Q: What does harmonic transition-state theory on r2SCAN+rVV10//rev-vdW-DF2 give for the surface reaction MoCl4* + SiH3* ⟶ MoCl3* + SiH3Cl* on the Si-terminated Mo5Si3(110) slab (remark: the same calculation in rev-vdW-DF2 missed its lab check on barriers; the barrier may be far too high, as the path may not begin at the reactant's lowest pose; the path may not begin at the reactant's pose)?
A: The log10 of the backward rate constant in site⁻¹ s⁻¹ at 300 °C and unit coverages is -4.0.

Task: estimate the HSE06 on r2SCAN geometries result for a Ga atom (bonded to 4 O; 3.25 Å from the defect) (the highest in coupling of 3 such) at interstitial H (charge -1; as a hydroxyl; nearest metals Ga at 2.4 Å, Zn at 2.4 Å, In at 2.7 Å, Ga at 3.0 Å and Ga at 3.0 Å) in amorphous In-Ga-Zn oxide (In:Ga:Zn = 1:3:2) (remark: such values missed their lab check; a learned potential made the glass; metals trap two of the electrons, and in HSE06 such forms are almost never as stable as charge +1; the sign means little, as η is near 1).
Answer: ⁷¹Ga QCC (C_Q) 21.4 MHz

Q: What does PBEsol on HSE06 geometries give for Re on Si's site in beta-Si3N4 in P63/m (charge 0, spin 1/2, about Cs symmetry, nucleus: N with 2 Si at 1.72 Å and 1 Re at 2.04 Å, 2.04 Å from the atom with the most spin)?
A: The ¹⁴N isotropic hyperfine coupling constant is -5.25 MHz, the dipolar hyperfine coupling T of ¹⁴N (A∥ = A_iso + 2T) is 0.94 MHz, the ¹⁴N nuclear quadrupole coupling constant is -2.26 MHz and the spin density integrated over the atom's Voronoi cell is 0.037 electrons.

Task: estimate the DD-r2SCAN result for an Ir-for-Ge substitution in rutile germanium oxide in P4_2/mnm, No. 136 (net spin 1 μB at charge 0 and 0 μB at charge -1) (remark: such values missed their lab check).
Answer: vertical emission energy for radiative capture of an electron by the defect in charge state 0 0.87 eV, vertical electron photoionization energy of the defect in charge state -1 2.44 eV, vertical PL energy, valence band hole captured by the defect at q = -1 2.56 eV and vertical valence-band-to-defect transition energy, initial charge 0 4.13 eV

Q: What does HSE06+D3(BJ) give for a near-interface V_O–F defect in an a-Al2O3/ML WSe2 stack (1.7 Å into the amorphous Al2O3 from interface 1) (remark: one site in one model; includes a wider rearrangement of the stack; this method missed its lab check)?
A: The Fermi level at the 0/-1 charge-state crossover, relative to the monolayer WSe2 VBM is 1.74 eV.

Q: What does DD-PBE0 on HSE06 geometries give for a defect pair of a Sn-for-In substitution and a N-for-O substitution in c-indium sesquioxide (charge +1, spin 1/2, on the In site with 6 O at a mean 2.18 Å, about C1 symmetry, nucleus: O with 4 In at 2.10 to 2.24 Å, 2.92 Å from the atom with the most spin)?
A: The ¹⁷O hyperfine coupling (Axx + Ayy + Azz)/3 is -5.35 MHz, the ¹⁷O anisotropic hfi parameter (A∥ − a)/2 is -6.61 MHz, the e²qQ/h for ¹⁷O is -2.34 MHz and the spin density integrated over the atom's Voronoi cell is 0.034 electrons.

Q: What does r2SCAN molecular dynamics give for the antimony recoil atom in GaSb (gallium(III) antimonide) in F-43m, No. 216 (bonded to 4 Ga, 144-atom cell at 0 K, kicked along [0.75 0.4 1], 54° from pointing at a bonded neighbour, on a line that passes 1.4 Å from the Sb atom 4.1 Å ahead, one trajectory after a recoil of 13.1 eV)?
A: The E_pot(t = 76.83 fs) − E_pot(perfect crystal) is 8.35 eV, the E_pot(t = 114.31 fs) − E_pot(perfect crystal) is 8.72 eV, the E_pot(t = 172.57 fs) − E_pot(perfect crystal) is 10.10 eV, the E_pot(t = 255.07 fs) − E_pot(perfect crystal) is 11.20 eV, the E_pot(t = 386.69 fs) − E_pot(perfect crystal) is 10.26 eV and the E_pot(t = 574.19 fs) − E_pot(perfect crystal) is 9.01 eV.

Q: What does transition-state theory on HSE06-D3(BJ)//r2SCAN+rVV10 give for the reaction Ga(CH3)2* + H* → GaCH3* + CH4(g) (elimination from an adsorbed fragment; the group's CH3 leaves with the other site's H) at two bonded surface atoms (Ge-Ga(CH3)2 and Ge-H) on otherwise passivated Si(110):H surface (1.25 nm² cell) (remark: not checked against measurements)?
A: The log₁₀(k/s⁻¹) for barrier crossing at 400 °C is -1.0, the log₁₀(k/s⁻¹) for barrier crossing at 600 °C is 2.2, the log₁₀(k/s⁻¹) for barrier crossing at 800 °C is 4.2 and the log₁₀(k/s⁻¹) for barrier crossing at 1000 °C is 5.6.

Q: What does ωB97M-V/SMD//B3LYP-D4 with 12 explicit outer waters give for the redox couple [TiCl(OH)3(H2O)2] + H⁺ + e⁻ ⇌ [TiCl(OH)2(H2O)3] (aq) (remark: the method's mean absolute error on like measurements is 0.19 V)?
A: The standard-state reduction potential referenced to SHE is 0.09 V.

Q: What does DD-RSH-CAM give for a vanadium-for-Sc substitution in bixbyite scandium(III) oxide (on the 24d site with 6 O neighbours at a mean 2.12 Å) (remark: this charge state isn't settled)?
A: The nearest-neighbour V–O distance, charge state +2 is 1.82 Å, the V dopant offset from the lattice site at q = +2 is 0.02 Å, the nearest-neighbour V–O distance, charge state +1 is 1.88 Å, the V dopant offset from the lattice site at q = +1 is 0.01 Å, the nearest-neighbour V–O distance, charge state 0 is 2.02 Å and the V dopant offset from the lattice site at q = 0 is 0.01 Å.

Task: estimate the r²SCAN result for a metal with a share of the trapped electrons at an O vacancy (charge 0) in amorphous In-Ga-Zn oxide (In:Ga:Zn = 2:1:3) (remark: such values missed their lab check; a learned potential made the glass; some sites may ionize in a larger cell).
Answer: mean absolute ⁷¹Ga quadrupolar coupling constant C_Q over 7 sites where that atom is Ga 17.5 MHz, minimum absolute ⁷¹Ga quadrupolar coupling constant C_Q among 7 sites where that atom is Ga 12.0 MHz, greatest absolute value of e²qQ/h (C_Q) for ⁷¹Ga among 7 such sites occupied by gallium 25.1 MHz and std. dev. (1σ) of abs(C_Q) for ⁷¹Ga over 7 sites where the atom is Ga 4.8 MHz

Q: What does RPBE give for a single Re atom adsorbed on Co(0001) (remark: the same calculation in r2SCAN+rVV10 missed its lab check on metal adatoms)?
A: The adatom adsorption energy, E_ads = E(slab+atom) − E(slab) − E(atom) is -3.832 eV.

Q: What does HSE06 give for an Ag-for-Hf substitution in ordered Hf0.5Zr0.5O2 in P2_1, No. 4 (an ordered alloy, with the pure elements as reservoirs) (remark: a hybrid suits this metal reservoir poorly; not checked against measurements)?
A: The E_form at the VBM (q = -3) is 19.46 eV.

Q: What does HSE06 on r2SCAN+rVV10 geometries give for antipolar orthorhombic (Pbca) ZrO2 with N on 3.12% of the anion sites and compensating vacancies on 1.56% of the O sites (clamped to the polar phase's (111) plane at 0% biaxial strain, in its own lowest orientation, Zr32O61N2 cell) (remark: not checked against measurements)?
A: The top of the occupied states relative to that of the polar orthorhombic Pca2_1 film, anion-aligned is 0.03 eV and the E_CBM − E_CBM(polar Pca21 film), aligned at the anions is -0.03 eV.

Q: What does r2SCAN+rVV10 give for t-ZrO2:Lu (P42/nmc) with 6.25% Lu on the cation sublattice and 1.56% charge-compensating V_O on the O sublattice (clamped to the polar phase's (111) plane at -2% biaxial strain, in its own lowest orientation, one quasi-random Zr30Lu2O63 cell)?
A: The half the trace of the in-plane stress tensor (tensile positive) is -3.3 GPa.

Task: estimate the PBEsol ΔSCF on r2SCAN+rVV10 geometries result for an O atom (bonded to H and C, and to Al of the surface) of intact adsorbed phenol on clean (110)-oriented NiAl surface (coverage 1.08 per nm²) (remark: its lab check passed, but had no case like this).
Answer: O 1s core-level binding energy relative to EF (calibrated against one experimental peak) 533.83 eV